First-principles data

[r²SCAN] ordered In0.6Ga0.4P0.4Sb0.6 (C2): formation enthalpy = -0.29 eV atom⁻¹
[GGA-PBEsol] K3BrCl2F6 (C2/m): average distance between Cl and its 2 nearest neighbours = 1.869 Å, average distance between Br and its 2 nearest neighbours = 1.973 Å